According to r²SCAN, KCu4S3 (P4/mmm, #123) (remark: doubtful) has a N(E) within ~0.4 eV of EF of 0.402 states/eV per atom. According to r²SCAN, As substituting for Se (site 3 of 3) in Ta2SSe3 (P3m1) (1 in 12) (remark: doubtful) has a N(E) within ~0.4 eV of EF of 0.597 states/eV per atom. At the PBEsol level, Sc substituting for V (site 2 of 2) in TiV3O8 (P2/m) (16.7% Sc) shows a N(E) within ~0.4 eV of EF of 0.351 states/eV per atom, a near-EF spin polarization of 72.75 %, a total spin moment ms of the cell of 4 Bohr magnetons and a maximum local spin moment of 0.826 Bohr magnetons. At the r2SCAN+rVV10 level, C substituting for N (next to 3 Cr and 3 W) in VWCrN3 (P3m1) (16.7% C) shows a N(E) within ~0.4 eV of EF of 0.508 states/eV per atom. According to LDA, a zirconium atom occupying a titanium lattice site in TiCoGa5 (P4/mmm, #123) (1 in every 4 substituted) has a N(E) within ~0.4 eV of EF of 0.442 states/eV per atom. At the rev-vdW-DF2 level, Ru substituting for Co in B2 CoAl (Pm-3m) (6.25% Ru) shows a N(E) within ~0.4 eV of EF of 0.390 states/eV per atom. According to PBE, Mg2Ir5NiB2 (P4/mbm, #127) has a N(E) within ~0.4 eV of EF of 0.607 states/eV per atom. At the LDA level, YGa2 (P6/mmm) shows a N(E) within ~0.4 eV of EF of 0.459 states/eV per atom. According to PBE, a neutral N vacancy (site 5 of 6) in W2MoN3 (P3m1) (48-atom cell) has a N(E) within ~0.4 eV of EF of 0.689 states/eV per atom. According to PBE, C substituting for B in Ni2B (I4/mcm) (1 in 8) has a N(E) within ~0.4 eV of EF of 0.605 states/eV per atom. According to PBEsol, a neutral Au-on-Cu antisite in L12 AuCu3 (Pm-3m) (32-atom cell) has a N(E) within ~0.4 eV of EF of 0.287 states/eV per atom. According to r2SCAN+rVV10, ZrCuSiAs (P4/nmm, #129) has a N(E) within ~0.4 eV of EF of 0.185 states/eV per atom. According to LDA, Ti3InN4 (Pm-3m) has a N(E) within ~0.4 eV of EF of 0.459 states/eV per atom. According to r²SCAN, ζ′-Au5Sn (remark: doubtful) has a N(E) within ~0.4 eV of EF of 0.246 states/eV per atom. According to PBEsol, the neutral rubidium vacancy in RbAgF3 (Pm-3m, #221) (simulation box of 35 atoms) has a N(E) within ~0.4 eV of EF of 0.288 states/eV per atom. According to r²SCAN, neutral rubidium on the barium site (site 1 of 2) in RbKBa6 (P-6m2, #187) (simulation box of 24 atoms) has a N(E) within ~0.4 eV of EF of 1.511 states/eV per atom.